Cd4S3Se (Pmm2), +1.6% biaxial strain in the (001) plane, other dimensions held | DFT-PBE | lowest zone-center optical phonon frequency (negative if imaginary) 44.44 cm-1